When HfGeO4 (space group Cmmm) (on the lattice of TiGeO4) is calculated with r2SCAN, the min. optical phonon freq. at Γ (imag. as negative) is -81.58 1/cm.
When a sheet of MoS2 (+0.8% uniaxial strain in its plane, at right angles to a shortest lattice vector) is calculated with LDA, the min. optical phonon freq. at Γ (imag. as negative) is 288.7 1/cm.